Ga<sub>2</sub>In<sub>2</sub>AsP<sub>3</sub> [P3m1] by GFN1-xTB (tight binding) => lowest Γ-point phonon frequency excluding acoustic modes (imaginary reported as negative) 35.26 cm^-1
inverse perovskite InSc<sub>3</sub>N, -2.4% uniaxial strain along [110] by GGA-PBEsol => lowest Γ-point phonon frequency excluding acoustic modes (imaginary reported as negative) 150.9 cm^-1
SnCrO<sub>2</sub> [P6<sub>3</sub>/mmc], +1.5% biaxial strain in the (11-20) plane by r²SCAN => lowest Γ-point phonon frequency excluding acoustic modes (imaginary reported as negative) 43.22 cm^-1
RhTi<sub>3</sub> [Fm-3m] by HSE06 (remark: not the ground state) => lowest Γ-point phonon frequency excluding acoustic modes (imaginary reported as negative) 179.7 cm^-1
AuRbC<sub>2</sub> [P4/mmm], -4.5% uniaxial strain along [001], other dimensions held by r²SCAN => lowest Γ-point phonon frequency excluding acoustic modes (imaginary reported as negative) 33.88 cm^-1, average high-frequency dielectric constant 4.325, static refractive index n(0) averaged over directions 2.080
BaCdPt2Al [I-4m2], on the lattice of BaCdPt2In by r²SCAN => lowest Γ-point phonon frequency excluding acoustic modes (imaginary reported as negative) 52.75 cm^-1
palladium(II) selenate [C2/c] by GGA-PBEsol => lowest Γ-point phonon frequency excluding acoustic modes (imaginary reported as negative) 94.66 cm^-1, average high-frequency dielectric constant 4.684, static refractive index n(0) averaged over directions 2.164
ScBiS3 [R3c], -0.8% uniaxial strain along [1-100] by HSE06 => lowest Γ-point phonon frequency excluding acoustic modes (imaginary reported as negative) 46.32 cm^-1
ZnZrY<sub>2</sub> [P4mm] by MACE-MPA-0 (machine-learned potential) => lowest Γ-point phonon frequency excluding acoustic modes (imaginary reported as negative) 79.79 cm^-1
InAg<sub>4</sub>Sr [F-43m] by PET-OMat-S (machine-learned potential) => lowest Γ-point phonon frequency excluding acoustic modes (imaginary reported as negative) 43.06 cm^-1
Cd<sub>2</sub>Li<sub>2</sub>PSb [R3m] by GGA-PBEsol => lowest Γ-point phonon frequency excluding acoustic modes (imaginary reported as negative) 47.78 cm^-1
Ni<sub>3</sub>ZnY<sub>2</sub> [R-3m] by HISS+SOC => lowest Γ-point phonon frequency excluding acoustic modes (imaginary reported as negative) 39.41 cm^-1
SrLa2Hg3 [P4/mmm], +4.5% shear strain between [100] and [001] by HSE06 => lowest Γ-point phonon frequency excluding acoustic modes (imaginary reported as negative) 38.27 cm^-1
PdNi<sub>3</sub>Fe<sub>2</sub> [P4/mmm] by EAM (force field) (remark: doubtful: it relaxed to a cell whose proportions differ from the given one's by over 8%) => lowest Γ-point phonon frequency excluding acoustic modes (imaginary reported as negative) 96.38 cm^-1
NbS<sub>2</sub>IBr [P-1] by HSE06+D3(BJ) => lowest Γ-point phonon frequency excluding acoustic modes (imaginary reported as negative) 69.43 cm^-1
Nb6C3N [R3] by MACE-MPA-0 (machine-learned potential) => lowest Γ-point phonon frequency excluding acoustic modes (imaginary reported as negative) 136.1 cm^-1
rhombohedral In₂GaAlSb₄ [R3m] by PET-OMAD-S+D3(BJ) (machine-learned potential) => lowest Γ-point phonon frequency excluding acoustic modes (imaginary reported as negative) 28.44 cm^-1, κ<sub>l</sub>,avg (300 K) 8.576 W/m·K, lattice contribution to the thermal conductivity normal to the c axis at 300 K 9.598 W/m·K, κ<sub>ph</sub> ∥ c at 300 K 6.533 W/m·K, average lattice thermal conductivity of the isotopically pure crystal at 300 K 8.636 W/m·K
CdHgS2 [R3m] by HSE06 => lowest Γ-point phonon frequency excluding acoustic modes (imaginary reported as negative) 24.85 cm^-1
ZnRb<sub>2</sub>F<sub>6</sub> [Fm-3m] by HSE06 (remark: doubtful: the run may have ended in a false, metastable or unconverged electronic or spin state) => lowest Γ-point phonon frequency excluding acoustic modes (imaginary reported as negative) -348.0 cm^-1
γ-CuTi, -3% biaxial strain in the (110) plane by SevenNet-l3i5 (machine-learned potential) => lowest Γ-point phonon frequency excluding acoustic modes (imaginary reported as negative) 139.7 cm^-1
Ta3In [Pm-3n] by PET-OMat-S (machine-learned potential) => lowest Γ-point phonon frequency excluding acoustic modes (imaginary reported as negative) 66.09 cm^-1
Sn<sub>3</sub>Ge<sub>8</sub>C [P3m1] by GFN1-xTB (tight binding) => lowest Γ-point phonon frequency excluding acoustic modes (imaginary reported as negative) -129.7 cm^-1
CuNaC<sub>2</sub> [P4/mmm] by GGA-PBEsol => lowest Γ-point phonon frequency excluding acoustic modes (imaginary reported as negative) 93.43 cm^-1
Ca6InGaO2 [Fm-3m], at 4 GPa by N12 => lowest Γ-point phonon frequency excluding acoustic modes (imaginary reported as negative) 53.55 cm^-1
ordered RbCl<sub>0.25</sub>Br<sub>0.75</sub> [Pm-3m] by r²SCAN => lowest Γ-point phonon frequency excluding acoustic modes (imaginary reported as negative) 32.24 cm^-1, average high-frequency dielectric constant 2.363, static refractive index n(0) averaged over directions 1.537, birefringence (n<sub>e</sub> − n<sub>o</sub>) 0.000
Ru<sub>2</sub>SrBGe<sub>2</sub> [P4/mmm] by GGA-PBEsol => lowest Γ-point phonon frequency excluding acoustic modes (imaginary reported as negative) 92.85 cm^-1, basal-plane resistivity due to electron-phonon scattering at 300 K 42.59 micro-ohm cm, phonon-induced electrical resistivity in the c direction at 300 K 32.56 micro-ohm cm, total EPC strength λ 0.500, mean free path of electrons at 300 K 5.441 nm
SnPb<sub>5</sub>S<sub>5</sub>Te [P3m1], -2% biaxial strain in the (11-20) plane by rVV10 => lowest Γ-point phonon frequency excluding acoustic modes (imaginary reported as negative) 22.07 cm^-1
pyrite-type SiN<sub>2</sub>, +1% uniaxial strain along [111] by r²SCAN => lowest Γ-point phonon frequency excluding acoustic modes (imaginary reported as negative) 415.8 cm^-1, average high-frequency dielectric constant 5.229, static refractive index n(0) averaged over directions 2.287, birefringence (n<sub>e</sub> − n<sub>o</sub>) 0.014
AlSn3Cu2 [Fmm2], -2.4% uniaxial strain along [010] by MACE-MPA-0 (machine-learned potential) => lowest Γ-point phonon frequency excluding acoustic modes (imaginary reported as negative) 56.03 cm^-1
AlInZnS<sub>4</sub> [I-4] by r²SCAN => lowest Γ-point phonon frequency excluding acoustic modes (imaginary reported as negative) 94.11 cm^-1, κ<sub>l</sub>,avg (300 K) 10.15 W/m·K, lattice contribution to the thermal conductivity normal to the c axis at 300 K 9.797 W/m·K, average lattice thermal conductivity of the isotopically pure crystal at 300 K 10.35 W/m·K
BaIn2H2 [P-3m1] by HSE06 => lowest Γ-point phonon frequency excluding acoustic modes (imaginary reported as negative) 78.20 cm^-1
PbTe<sub>2</sub> [Pa-3] by GGA-PBEsol => lowest Γ-point phonon frequency excluding acoustic modes (imaginary reported as negative) 10.25 cm^-1